Calculated properties

Calculations on half-Heusler PtHfGe with GW (G₀W₀@PBE) yield a computed smallest direct gap of 1.432 eV.
Calculations on CeOS [F-43m] with PBEsol yield a hole eff. mass (directional harmonic avg.) of 1.178 m_0.